ZrSn2S6 (space group C2/m), sheet, 2 layers by r2SCAN+D3(BJ) => hole conductivity effective mass (directional harmonic mean) 0.449 m_e
MgGeO3 (magnesium metagermanate) (space group No. 155) by PBEsol (remark: doubtful) => hole conductivity effective mass (directional harmonic mean) 2.486 m_e
ScSnGeSbSe5 (space group No. 156) by rVV10 => hole conductivity effective mass (directional harmonic mean) 0.466 m_e, Voigt–Reuss–Hill shear modulus 24.55 GPa, aggregate Young's modulus Y (VRH) 62.26 GPa, elastic tensor component C11 85.77 GPa, elastic tensor component C12 28.09 GPa, elastic tensor component C13 27.82 GPa
ordered Sn0.5Si0.5O2 (space group No. 65) by PBE => hole conductivity effective mass (directional harmonic mean) 1.410 m_e
Zn6Se2STe3 (space group No. 157) by LDA => hole conductivity effective mass (directional harmonic mean) 0.210 m_e
Ba3Zn3As2TeO14 (space group No. 150) by PBE => hole conductivity effective mass (directional harmonic mean) 3.760 m_e
MgZn3Cd2O6 (space group No. 8) by AM05+U (remark: doubtful) => hole conductivity effective mass (directional harmonic mean) 0.629 m_e
RbCdCl3 (space group Pm-3m) by RPBE (remark: doubtful) => hole conductivity effective mass (directional harmonic mean) 0.655 m_e
BN (boron nitride) (space group No. 187), isolated sheet, 3 ML by LDA => hole conductivity effective mass (directional harmonic mean) 1.217 m_e
ordered Sc0.5Ga0.25Al0.25N (space group No. 8) by r²SCAN => hole conductivity effective mass (directional harmonic mean) 0.453 m_e, Voigt–Reuss–Hill shear modulus 140.7 GPa, aggregate Young's modulus Y (VRH) 347.5 GPa, max. Γ phonon freq. (computed cell) 706.2 cm^-1, Voigt-Reuss-Hill Poisson ratio ν_VRH 0.235, longitudinal acoustic velocity (polycrystalline average) 9.061 km/s
Zr3Si3N8 (space group R3) by PBE => hole conductivity effective mass (directional harmonic mean) 1.477 m_e
CdAlGaS4 (space group No. 82) by PBEsol+D3(BJ) (remark: doubtful) => hole conductivity effective mass (directional harmonic mean) 0.496 m_e
InGaS3 (space group No. 161) by PBE+D3(BJ) => hole conductivity effective mass (directional harmonic mean) 0.636 m_e
LiBaH3 (lithium barium hydride) (space group No. 221) by PBEsol => hole conductivity effective mass (directional harmonic mean) 0.301 m_e
Al4As3P (space group P-43m) by rSCAN => hole conductivity effective mass (directional harmonic mean) 0.277 m_e
W2S3Se (space group P2/m) by LDA => hole conductivity effective mass (directional harmonic mean) 0.694 m_e
ordered Mg0.25Hg0.5Zn0.25Te (space group No. 82) by LDA => hole conductivity effective mass (directional harmonic mean) 0.115 m_e, max. Γ phonon freq. (computed cell) 263.7 cm^-1
ordered Al0.6Ga0.4P0.8Sb0.2 (space group No. 8) by MS2 => hole conductivity effective mass (directional harmonic mean) 0.355 m_e
ordered AlIn0.5Ga1.5As2N (space group No. 8) by PBEsol => hole conductivity effective mass (directional harmonic mean) 0.503 m_e, Voigt–Reuss–Hill shear modulus 48.03 GPa, aggregate Young's modulus Y (VRH) 122.8 GPa, max. Γ phonon freq. (computed cell) 684.3 cm^-1, mixing enthalpy with respect to P31m Al2InGa3As6 and P31m Al2InGa3N6 112.7 meV per atom, Voigt-Reuss-Hill Poisson ratio ν_VRH 0.278
orthorhombic germanium selenide by r2SCAN+rVV10 => hole conductivity effective mass (directional harmonic mean) 0.404 m_e
CsKAgSbCl6 (space group F-43m) by PW91 => hole conductivity effective mass (directional harmonic mean) 0.422 m_e
YNbO4 (yttrium niobate) (space group No. 13) by LDA => hole conductivity effective mass (directional harmonic mean) 1.732 m_e
As2Se3 (space group C2/m), sheet, 2 layers by LDA (remark: doubtful) => hole conductivity effective mass (directional harmonic mean) 0.276 m_e
ordered Sn0.5Ge0.5Se0.5Te0.5 (space group No. 160) by r2SCAN+SOC (remark: doubtful: the gap is so narrow that the bands may be inverted) => hole conductivity effective mass (directional harmonic mean) 0.077 m_e
BaCd2CTe (space group No. 156) by r²SCAN (remark: doubtful: the gap is so narrow that the bands may be inverted) => hole conductivity effective mass (directional harmonic mean) 0.117 m_e
Al2ZrO5 (space group No. 63) by PBEsol => hole conductivity effective mass (directional harmonic mean) 1.134 m_e
ordered Sn0.25Ge0.25Si0.5O2 (space group No. 5) by PBE (remark: doubtful) => hole conductivity effective mass (directional harmonic mean) 3.863 m_e
BiSbSe2Te (space group R-3m) by TPSS => hole conductivity effective mass (directional harmonic mean) 0.152 m_e
LiCuS (space group No. 131) by r²SCAN => hole conductivity effective mass (directional harmonic mean) 0.350 m_e, Voigt–Reuss–Hill shear modulus 38.23 GPa, aggregate Young's modulus Y (VRH) 97.50 GPa, elastic tensor component C11 121.6 GPa, elastic tensor component C12 41.90 GPa
As2S3 (arsenic trisulfide), isolated sheet by LDA => hole conductivity effective mass (directional harmonic mean) 0.665 m_e
MgPb4Se3Te2 (space group Cm) by PBE => hole conductivity effective mass (directional harmonic mean) 0.204 m_e
ordered Cd0.2Hg0.4Zn0.4Te (space group No. 44) by r²SCAN => hole conductivity effective mass (directional harmonic mean) 0.142 m_e, mixing enthalpy with respect to Imm2 Cd3Zn2Te5 and Imm2 Hg3Zn2Te5 1.127 meV per atom